r2SCAN+rVV10 predicts that C20H28CuN10O8 (space group P-1) has a ∂Eg/∂p of -6.7 meV/GPa, a calculated derivative of the band gap with respect to ln V of 0.11 eV, a calculated V(∂Eg^dir/∂V) of -2.07 eV and a modulus of hydrostatic compression of 16.4 GPa.